First-principles data

Within LAK on r2SCAN geometries, an O atom (bonded to 3 In and 1 Zn; 2.68 Å from the defect) at an O vacancy (charge +2; the missing O was bonded to 4 In; nearest metals In at 2.4 Å, In at 2.5 Å, In at 2.5 Å, In at 2.7 Å and Zn at 3.5 Å) in amorphous indium-zinc oxide (2:1 In:Zn) (remark: such values missed their lab check; a learned potential made the glass) is found to have a nuclear quadrupole coupling constant C_Q of ¹⁷O of 3.12 MHz. An O atom (bonded to 2 Ga and 1 Zn; 3.60 Å from the defect) at an O vacancy with one H 3.9 Å away (charge -1; as H on metal; the missing O was bonded to 3 Ga; the metals nearest to the vacant site are Ga at 1.3 Å, Ga at 1.5 Å, Zn at 1.8 Å, Zn at 3.2 Å and Zn at 3.3 Å) in amorphous gallium-zinc oxide (1:1 Ga:Zn) was studied in r²SCAN (remark: such values missed their lab check; a learned potential made the glass; metals trap two of the electrons), where its nuclear quadrupole coupling constant C_Q of ¹⁷O equals 5.50 MHz and its asymmetry parameter of the nuclear quadrupole interaction equals 0.70.